DFT results

r2SCAN predicts that dissolved Na in ZrB2 (P6/mmm) (rich limits set by the pure elements or spontaneous vacancies, ignoring other compounds) (remark: this method missed its lab check; may not be converged with the cell's size; this route is in doubt) has an activation energy for Zr-vacancy-mediated diffusion at equilibrium under Zr-rich conditions, referenced to the most stable site of 10.62 eV and an equilibrium E_a for Zr-vacancy-assisted diffusion from the ground-state site, B-rich of 7.42 eV.

HSE06 predicts that an Au dopant on an Y site in monoclinic Al₃YN₄ (Cm) (alloy with ordered site occupancies) has a nearest-neighbour Au–N distance, charge state -2 of 2.08 Å and an off-centre displacement of the Au atom at charge -2 of 0.53 Å.

r2SCAN gives an N vacancy with 2 H atoms added near the interface between Si₃N₄ and Si(001) (in the amorphous Si₃N₄, 0.3 Å away from interface 1) (remark: one site in one model; this method missed its lab check) an equilibrium N-H bond length, charge state +1 of 1.012 Å, a harmonic N-H stretch wavenumber, charge state +1 of 3473 1/cm, an anharmonic N-H stretch wavenumber, charge state +1 of 3300 1/cm, a harmonic N–²H stretching frequency, charge state +1 of 2538 1/cm and an anharmonic fundamental N–²H stretch wavenumber, charge state +1 of 2445 1/cm.

HSE06 gives O_i point defect near the SiO₂-on-Si₃N₄ interface (within amorphous Si₃N₄, 1.5 Å off interface 2, attached to 3 Si in charge state q = +2, to 2 Si in charge state q = -2) (remark: one site in one model; the defect moves or rebonds away from this site; its depth differs with its charge; this method missed its lab check) a 17O isotropic hyperfine interaction at the main spin-bearing atom, charge state -1 of -37.0 MHz.

r2SCAN with a full core hole predicts that an O atom (neighbours In at 2.00 Å (which has 5 O), In at 2.12 Å (5 O), In at 2.15 Å (6 O)) in amorphous In-Ga-Zn-O (In:Ga:Zn = 4:1:1) (quenched structure 6, no defects, broadening of 1 eV, energy axis shifted so the ZnO peak matches experiment) (remark: not checked against measurements; a learned potential made the glass) has an oxygen K-edge photoabsorption cross section at peak 1 of 4 of 0.79 Mb, an O K-edge absorption cross section at the 2nd of 4 peaks of 0.63 Mb, an O K-edge absorption cross section at the 3rd of 4 peaks of 0.87 Mb and a photoabsorption cross-section σ at O K-edge peak 4 of 4 of 0.51 Mb.

LDA predicts that tetragonal P42/nmc ZrO₂ with Ho substituting 18.8% of the cation sites and charge-compensating vacancies on 4.69% of the O sites (zero stress, one Zr₂₆Ho₆O₆₁ special quasirandom structure (SQS)) (remark: not checked against measurements; nearer to cubic than to tetragonal; 4f levels left out) has a theoretical E_g (counting any defect levels) of 3.7 eV.

r2SCAN+rVV10//rev-vdW-DF2 predicts that Al(N(CH3)2)3 adsorbed on Al-terminated θ-CuAl2(001) precovered with 21.9 Cu per nm² (lateral cell area: 1.83 nm²) (remark: the same calculation in rev-vdW-DF2 missed its lab check on clean surfaces; the surface itself rearranges; the layer has a lower arrangement that the search missed; the layer is metastable) has a ΔE_ads (negative for stable adsorption) of -3.57 eV and an adsorption energy penalty vs. the clean surface (positive = weaker binding) of -0.66 eV.

DD-PBE0 on HSE06 geometries predicts that the C–Ge complex (C(Al)–Ge(Al)) in corundum (Al₂O₃) (charge +1, spin 1/2, about C3 symmetry, nucleus: Al with 6 O at 1.82 to 2.16 Å, 2.99 Å from the atom with the most spin, mean of 3 alike) (remark: the isotropic part lacks core polarization) has a ²⁷Al isotropic hyperfine coupling constant of 5.31 MHz and a ²⁷Al dipolar hyperfine coupling b (A_∥ = a_iso + 2b) of 1.14 MHz.

HISS gives an N dangling bond (backed by three Ga) near the interface of HfO2 on GaN(0001) (1.1 Å into the GaN from interface 2, the N face, (000-1), of GaN against HfO2, total charge 0, reaction: N• + H2 → N-H + H) (remark: one path at one site in one model; may include a change elsewhere in the stack; not checked against measurements) a ΔE of reaction, isolated reactants to isolated products of -0.11 eV.

RPBE on r2SCAN+rVV10 geometries predicts that a shorted capacitor of wurtzite AlN (0001) between RhAl(110) electrodes (8 cation planes thick, CsCl-type RhAl strained to fit the film, abrupt single-domain model, polarized from bottom to top, with one N moved from the film's outermost layer into the electrode at the bottom interface, one per 83 Å², neutral cell) (remark: not checked against measurements; the electrode is strained by up to 6.4%; an electrode reconstructed) has a ΔE for N transfer (film → electrode) of 2.76 eV.

transition-state theory with Eckart tunneling on r2SCAN-D4//ωB97X-D3(BJ) predicts that the gas-phase reaction of (η5-C5H5)Rh(CO)2 with CH₃CH₂OH to form Rh(CH₃CH₂O)(CO)₂ and C5H6 (remark: the same calculation in ωB97M-V missed its lab check on rates) has a log₁₀ of the rate coefficient in cm³ molecule⁻¹ s⁻¹ at 100 °C in the high-pressure limit of -28.8, a log₁₀ of the rate coefficient in cm³ molecule⁻¹ s⁻¹ at 200 °C in the high-pressure limit of -24.7, a log₁₀ of the rate coefficient in cm³ molecule⁻¹ s⁻¹ at 300 °C in the high-pressure limit of -22.5 and a log₁₀ of the rate coefficient in cm³ molecule⁻¹ s⁻¹ at 400 °C in the high-pressure limit of -21.3.

PBEsol ΔSCF on r2SCAN+rVV10 geometries predicts that a Cl atom (bonded to Si, and to Ti of the surface; one of 2 alike) of intact adsorbed SiCl2 on pristine TiN(100) (θ = 0.86 nm⁻²) (remark: not checked against measurements) has a Cl 2p3/2 binding energy shift relative to Cl bonded to Si in gas-phase SiCl₂ (work function of the adsorbate-free surface added) of -3.37 eV.

r2SCAN+rVV10 gives single Nb atom on freestanding monolayer 1H-MoSe₂ with an O_Se substitutional defect in the upper face (remark: this method missed its lab check; the highest hop lies on one face, not in the crossing) a penetration transition-state energy vs. free atom of -1.81 eV, an E_TS for penetration vs. bulk Nb of 4.95 eV and a transition-state energy for passing through the sheet, relative to an adatom on the pristine sheet of 0.38 eV.

collision-limit rate theory on ωB97M-V//ωB97X-D3(BJ) gives the gas-phase ligand exchange TaH(CH3)3Cl + BH3 → TaH2(CH3)3 + BH2Cl (remark: not checked against measurements; no saddle was found, and the real rate may be far lower; the pair may be trapped as a complex) a log10 P_rxn per collision (upper limit, 100 °C, high-P limit) of -9.6, a log10 P_rxn per collision (upper limit, 200 °C, high-P limit) of -7.3, a log10 P_rxn per collision (upper limit, 300 °C, high-P limit) of -5.8 and a log10 P_rxn per collision (upper limit, 400 °C, high-P limit) of -4.8.

HSE06 gives an Y vacancy in C-type Y₂O₃ (Y site with 6 O ligands, mean bond length 2.28 Å, net spin moment 1 μB when the charge is 0 and 0 μB when it is -1) (remark: one charge is never the lowest (negative U); the host also self-traps holes; from an extrapolated curve; such barriers missed their lab check, and real ones can be far lower) a classical hole capture barrier at charge -1 from the configuration coordinate diagram of 0.07 eV.

rev-vdW-DF2 gives CH₃CHC on the (001) face of Al/Cu-terminated η2-CuAl in the b < c < a setting a net Bader charge of the adsorbate of -1.33 e, a work function change upon adsorption at one adsorbate per 1.23 nm² of 0.03 eV and a highest-frequency harmonic mode of the adsorbate of 2989 1/cm.

r2SCAN on r2SCAN+rVV10 geometries gives a Cl atom (in Cl4Si2; bonded to Si, and to Al of the surface; one of 2 alike) of reacted Si2Cl6 (split into Cl4Si2 (on Al and N) and 2 × Cl (on Al)) on pristine AlN(101̄0) (θ = 1.08 nm⁻²) (remark: other products may be lower) a ground-state q_Bader(Cl) of -0.79 e, a Q_Bader of Cl (final state, incl. core-hole charge) of -0.08 e, a Bader electron gain ΔN of the adsorbate in response to core ionization (overestimates the transferred charge) of 0.20 and a peak-to-peak variation of the initial-state chlorine 2p3/2 shift among like atoms of 0.09 eV.

PBEsol on HSE06 geometries predicts that S on O's site in monoclinic ZrO2 (P21/c) (charge +3, spin 1/2, on the O site with 3 Zr at a mean 2.09 Å, about C1 symmetry, nucleus: Zr with 7 O at 2.02 to 2.38 Å, 3.46 Å from the atom with the most spin) (remark: this charge is never the stable one; the isotropic part is numerically unsure by about 3 MHz; the isotropic part lacks core polarization) has an isotropic ⁹¹Zr HFCC of -5.93 MHz.

r2SCAN gives an O atom (bonded to 4 Zn; 3.38 Å from the defect) at interstitial H (charge -1; as a hydroxyl; nearest metals Zn at 2.4 Å, Zn at 2.6 Å, Zn at 2.6 Å, Zn at 2.6 Å and Zn at 2.7 Å) in amorphous Ga-Zn-O with Ga:Zn = 1:2 (remark: not checked against measurements; a learned potential made the glass; metals trap two of the electrons, and in HSE06 such forms are almost never as stable as charge +1; includes a lasting rearrangement of the glass; without the cell's charged background, about 0.2 eV higher per unit of positive charge; with the core hole its sign may differ) an O 1s binding energy shift without final-state effects, relative to the O average in the defect-free film of 0.33 eV and an O 1s binding energy shift in the initial-state approximation, relative to the same atom without the defect of -0.18 eV.

harmonic transition-state theory on RPBE//rev-vdW-DF2 predicts that the elementary step *SiFI → *SiI + *F on the Si/Ti-terminated (131) facet of TiSi₂ (C54 structure, a < b < c) has a log10(k_rev/s⁻¹) at 300 °C, per site at unit coverages of 5.3.

r2SCAN ΔSCF on r2SCAN+rVV10 geometries predicts that a Si atom (in C3H9Si; bonded to 3 C, and to O of the surface) of reacted SiHMe3 (split into C3H9Si (on Hf and O) and H (on Hf)) on bare, unpassivated (001) surface of the monoclinic polymorph of HfO₂ (θ = 0.95 nm⁻²) (remark: its lab check passed, but had no case like this; the surface is metastable, as it has a lower form; other products may be lower) has a Si 2p3/2 BE (vs. E_vac of the adsorbate-free surface, one-point calibration to experiment) of 106.56 eV.

optB88-vdW//rev-vdW-DF2 predicts that the reaction Zr(CH3)2(Cp)* → Zr(CH3)(Cp)* + CH3* on Si-terminated ZrSi2(021) (axes c < a < b) (remark: the same calculation in rev-vdW-DF2 missed its lab check) has a reaction barrier measured from the adsorbed reactant of 0.19 eV.

RPBE on rescaled rev-vdW-DF2 geometries predicts that outward diffusion of B at the Co/Si-terminated CoSi2(110) surface (1.2 B atoms/nm², from its most stable site up to 2.15 Å deep to that on the surface) (remark: not checked against measurements; a host atom moved far off its site) has an E_a (overall, without ZPE) of 0.32 eV.

LAK on r2SCAN geometries gives a Ga atom (bonded to 4 O; to 5 O without the defect; 2.49 Å from the defect) at an O vacancy holding one H (charge +1; as H on metal; the missing O was bonded to 2 In and 2 Ga; nearest metals Ga at 1.9 Å, In at 2.1 Å, In at 2.3 Å, Ga at 2.5 Å and Ga at 3.7 Å) in amorphous In-Ga-O with In:Ga = 1:2 (remark: such values missed their lab check; a learned potential made the glass; the structure isn't a minimum in HSE06) a NQCC C_Q for Ga-71 of 24.4 MHz.

HSE06-D3(BJ)//r2SCAN+rVV10 gives the reaction Mg (adatom) + Ga (top layer) → Mg (top layer) + Ga (adatom) (incorporation of an adatom) on clean (110) surface of GaSb (lateral cell area of 1.58 nm²) (remark: not checked against measurements; includes a rearrangement of the surface) a ΔE_inc (negative if favourable) of -0.31 eV.

r2SCAN gives N on P's site next to a vacancy of P in zinc-blende InP (F-43m) (in its lowest form at each charge) (remark: one charge would lose its carrier to a band) a trap level E_t − E_v (3+/+) of -0.04 eV, a d(E_T − E_V)/dp, +3/+1 level of -112 meV/GPa and a pressure coefficient of E_C − ε(+3/+1) of 197 meV/GPa.

harmonic transition-state theory on rev-vdW-DF2 predicts that the reaction Ir(C2H4)2(acac)* → Ir(C2H4)2* + acac* on Ir(111) precovered with 2.5 acac per nm² (1.61 nm² cell, acac: acetylacetonate) (remark: this method missed its lab check on clean surfaces' barriers; the barrier may be far too high, as the path may not begin at the reactant's lowest pose; may be too fast, as any rise to the separated fragments isn't counted) has a log10(k_f/s⁻¹) at 200 °C of -5.5, a log10(k_f/s⁻¹) at 300 °C of -2.9, a log10(k_f/s⁻¹) at 400 °C of -1.1 and a log10 of the reactive uptake coefficient at 300 °C, excluding site blocking by the layer of -13.7.

PBEsol on rescaled r2SCAN geometries gives cleavage on the (211) plane of Nb (Im-3m) (with a stepped cut in a cell of 2.86 × 9.34 Å) (remark: not checked against measurements; may be of another magnetic state) a relaxed W_sep (two-surface total, lowest-energy r2SCAN geometry found) of 5.13 J/m².

ωB97M-V//ωB97X-D3(BJ) predicts that the reactant complex of the gas-phase ligand exchange Ru(acac)2(CO)2 + AlCl3 → Ru(acac)Cl(CO)2 + Al(acac)Cl2 (singlet; acac: acetylacetonate) (remark: not checked against measurements) has a H(298 K) − ΣH(free reactants, 298 K) of -148.9 kJ mol⁻¹.

r2SCAN+rVV10 gives the band of the torsion of CH3 bonded to Si (mixed with the rock of CH3 bonded to Si; one mode per cell) at the reacting site after the step SiMe3(NMe2) → SiMe3* + NMe2* on bare β-Ga2O3(010) (1.4 nm² cell) (remark: such values missed their lab check in r2SCAN+rVV10; the product may have lower forms; less sure, as it couples to atoms that were held) a harmonic normal-mode frequency of 320 1/cm and a harmonic vibrational frequency upon H-to-D isotopic substitution of 258 1/cm.

optB88-vdW//rev-vdW-DF2 gives OH on Rh(211) with 9.4 preadsorbed CO per nm² (lateral cell area: 1.07 nm²) (remark: the same calculation in rev-vdW-DF2 missed its lab check on clean surfaces) a reaction energy of formation from gaseous H₂O and gaseous H₂ of 0.00 eV and an adsorption energy penalty vs. the clean surface (positive = weaker binding) of 0.62 eV.

RPBE on rescaled r2SCAN geometries predicts that a freestanding (110) thin film (t = 1.48 nm) of cubic AlOs (Pm3̄m) (7-atomic-layer-thick film) (remark: this method missed its lab check on elements' work functions) has a Φ of 4.73 eV.